Q: What does DFT-LDA give for Ge/Ti co-substituted Hf0.5Zr0.5O2 (monoclinic, P21/c) with cation fractions of 6.25% and 6.25%, respectively (relaxed lattice parameters and positions (zero stress), one Hf14Zr14Ge2Ti2O64 SQS, no configurational averaging) (remark: not checked against measurements)?
A: The shortest cell edge in the pseudocubic setting is 5.032 Å, the middle pseudocubic lattice parameter is 5.098 Å and the longest pseudocubic lattice constant is 5.231 Å.

Task: estimate the DFT-LDA result for monoclinic (P21/c) ZrO2 with Ce on 6.25% of the cation sites (clamped to the polar phase's (111) plane at +3% biaxial strain, in its own lowest orientation, one quasi-random Zr30Ce2O64 cell) (remark: not checked against measurements).
Answer: shortest cell edge in the pseudocubic setting 4.975 Å, middle pseudocubic lattice parameter 5.119 Å and longest pseudocubic lattice constant 5.343 Å

Q: What does DFT (PBEsol) give for O-deficient, Sc-doped monoclinic Hf0.5Zr0.5O2 (P21/c), 12.5% of cation sites holding Sc and 3.12% of O sites empty for charge neutrality (in-plane lattice fixed to the polar phase's (001) plane at +2% biaxial strain, most stable orientation of this phase, one Hf14Zr14Sc4O62 special quasirandom structure) (remark: not checked against measurements)?
A: The shortest cell edge in the pseudocubic setting is 5.138 Å, the middle pseudocubic lattice parameter is 5.140 Å and the longest pseudocubic lattice constant is 5.313 Å.

Task: estimate the DFT (PBEsol) result for antipolar orthorhombic (Pbca) HfO2 with Al on 6.25% of the cation sites and compensating vacancies on 1.56% of the O sites, with the dopants filling adjacent cation planes in turn, normal to the polar phase's c axis (no applied stress or strain, modeled with a Hf30Al2O63 cell) (remark: not checked against measurements).
Answer: shortest cell edge in the pseudocubic setting 4.978 Å, middle pseudocubic lattice parameter 5.032 Å and longest pseudocubic lattice constant 5.189 Å

Q: What does r²SCAN+rVV10 give for yttrium-doped Hf0.5Zr0.5O2, antipolar orthorhombic phase (Pbca), 6.25% of cation sites doped, 1.56% of oxygen sites vacant as compensation (in-plane lattice fixed to the polar phase's (001) plane at -3% biaxial strain, most stable orientation of this phase, one Hf15Zr15Y2O63 special quasirandom structure) (remark: not checked against measurements)?
A: The shortest cell edge in the pseudocubic setting is 4.903 Å, the middle pseudocubic lattice parameter is 5.104 Å and the longest pseudocubic lattice constant is 5.302 Å.

Task: estimate the r2SCAN meta-GGA result for monoclinic (P21/c) ZrO2 with Al on 12.5% of the cation sites and Ta on 12.5% of the cation sites (stress-free, one quasi-random Zr24Al4Ta4O64 cell) (remark: not checked against measurements).
Answer: shortest cell edge in the pseudocubic setting 5.086 Å, middle pseudocubic lattice parameter 5.100 Å and longest pseudocubic lattice constant 5.328 Å

Task: estimate the r2SCAN meta-GGA result for ZrO2 in the tetragonal P42/nmc structure with Al replacing 6.25% of the cations, charge-balanced by vacancies on 1.56% of the O sites (in-plane lattice fixed to the polar phase's (111) plane at +2% biaxial strain, most stable orientation of this phase, one Zr30Al2O63 special quasirandom structure) (remark: not checked against measurements; the tetragonal cell is distorted, and is tetragonal only on average).
Answer: shortest cell edge in the pseudocubic setting 5.105 Å, middle pseudocubic lattice parameter 5.113 Å and longest pseudocubic lattice constant 5.252 Å

Q: What does r²SCAN+rVV10 give for antipolar orthorhombic (Pbca) ZrO2 with La on 6.25% of the cation sites, Gd on 6.25% of the cation sites and compensating vacancies on 3.12% of the O sites (stress-free, one quasi-random Zr28La2Gd2O62 cell) (remark: not checked against measurements)?
A: The shortest cell edge in the pseudocubic setting is 5.142 Å, the middle pseudocubic lattice parameter is 5.156 Å and the longest pseudocubic lattice constant is 5.269 Å.

Task: estimate the DFT-LDA result for polar Pca2₁ ZrO2 containing Y on 6.25% of cation sites together with compensating O-site vacancies on 1.56% of O sites (in-plane lattice fixed to the polar phase's (001) plane at +2% biaxial strain, most stable orientation of this phase, one Zr30Y2O63 special quasirandom structure) (remark: not checked against measurements).
Answer: shortest cell edge in the pseudocubic setting 4.964 Å, middle pseudocubic lattice parameter 5.132 Å and longest pseudocubic lattice constant 5.325 Å

Task: estimate the HSE06 hybrid DFT result for O-deficient, B-doped monoclinic Hf0.5Zr0.5O2 (P21/c), 6.25% of cation sites holding B and 1.56% of O sites empty for charge neutrality (relaxed lattice parameters and positions (zero stress), one Hf15Zr15B2O63 SQS, no configurational averaging) (remark: not checked against measurements).
Answer: shortest cell edge in the pseudocubic setting 5.133 Å, middle pseudocubic lattice parameter 5.162 Å and longest pseudocubic lattice constant 5.323 Å

Task: estimate the DFT (PBEsol) result for the non-polar Pbcn phase of HfO2 with 3.12% of the cations replaced by Ni and 1.56% of the O sites vacant for charge compensation (relaxed lattice parameters and positions (zero stress), one Hf31NiO63 SQS, no configurational averaging) (remark: not checked against measurements).
Answer: shortest cell edge in the pseudocubic setting 4.907 Å, middle pseudocubic lattice parameter 5.198 Å and longest pseudocubic lattice constant 5.699 Å

Task: estimate the r²SCAN+rVV10 result for Hf0.5Zr0.5O2 in the monoclinic P21/c phase with cation-site fractions of 3.12% La and 3.12% Sc and a compensating O-site vacancy fraction of 1.56% (relaxed lattice parameters and positions (zero stress), one Hf15Zr15LaScO63 SQS, no configurational averaging) (remark: not checked against measurements).
Answer: shortest cell edge in the pseudocubic setting 5.121 Å, middle pseudocubic lattice parameter 5.217 Å and longest pseudocubic lattice constant 5.288 Å

Q: What does r2SCAN meta-GGA give for P42/nmc-phase Hf0.5Zr0.5O2 with 6.25% Y cation substitution, charge-compensated by vacancies on 1.56% of O sites, plus uncompensated vacancies on another 3.12% of O sites (relaxed lattice parameters and positions (zero stress), one Hf15Zr15Y2O61 SQS, no configurational averaging) (remark: not checked against measurements)?
A: The shortest cell edge in the pseudocubic setting is 5.091 Å, the middle pseudocubic lattice parameter is 5.094 Å and the longest pseudocubic lattice constant is 5.183 Å.

Q: What does r²SCAN+rVV10 give for tetragonal HfO2:Si (P42/nmc, Si at 6.25% of cations) (in-plane lattice fixed to the polar phase's (111) plane at 0% biaxial strain, most stable orientation of this phase, one Hf30Si2O64 special quasirandom structure) (remark: not checked against measurements; the tetragonal cell is distorted, and is tetragonal only on average)?
A: The shortest cell edge in the pseudocubic setting is 5.049 Å, the middle pseudocubic lattice parameter is 5.070 Å and the longest pseudocubic lattice constant is 5.209 Å.

Task: estimate the DFT-LDA result for t-HfO2 (space group P42/nmc) co-doped with 6.25% Gd and 6.25% Sc on cation sites plus 3.12% compensating V_O per O site (relaxed lattice parameters and positions (zero stress), one Hf28Gd2Sc2O62 SQS, no configurational averaging) (remark: not checked against measurements; the tetragonal cell is distorted, and is tetragonal only on average).
Answer: shortest cell edge in the pseudocubic setting 5.048 Å, middle pseudocubic lattice parameter 5.052 Å and longest pseudocubic lattice constant 5.073 Å

Q: What does r2SCAN meta-GGA give for strontium-doped ZrO2, antipolar orthorhombic phase (Pbca), 3.12% of cation sites doped, 1.56% of oxygen sites vacant as compensation (in-plane lattice fixed to the polar phase's (111) plane at +1% biaxial strain, most stable orientation of this phase, one Zr31SrO63 special quasirandom structure) (remark: not checked against measurements)?
A: The shortest cell edge in the pseudocubic setting is 5.090 Å, the middle pseudocubic lattice parameter is 5.142 Å and the longest pseudocubic lattice constant is 5.311 Å.